* K5As4 (space group C2/m): r2SCAN+rVV10 modulus of elasticity in shear 13 GPa, Young modulus 33 GPa
* Fe9LaSi4 (space group I4/mcm): r²SCAN surface energy γ of the lowest-energy face in its most stable termination 1.09 J/m^2, WF of the most easily formed facet in its most stable termination 2.75 eV
* La2HgO2Te2 (space group P42/nmc), (101) surface: r²SCAN surface energy per unit area 0.6 J/m^2
* Sc2MnO4 (space group Fd-3m): r2SCAN+U+rVV10 largest site-resolved magnetic moment 4.11 μB, saturation magnetisation μ_0M_s 0.00 T, lowest energy among non-FM spin configurations, referenced to FM -6 meV per magnetic atom
* Sn2Zn7MgPb2O8 (space group P1): r2SCAN+rVV10 volume per atom 15 Å^3/atom
* Mg2SrTe3 (space group Pnma): HSE06 calculated energy band gap 2.3 eV
* Os4FeMn3 (space group Amm2): r²SCAN largest site-resolved magnetic moment 3.17 μB, saturation magnetisation μ_0M_s 0.03 T, abs((N_↑ − N_↓)/(N_↑ + N_↓)) at E_F 0.00 %
* Sc2Cs3H9 (space group R-3c): r²SCAN ρ_calc 3.04 g cm⁻³, decomposition energy (negative if stable) 71 meV atom⁻¹, crystal binding energy relative to isolated atoms 2.61 eV/atom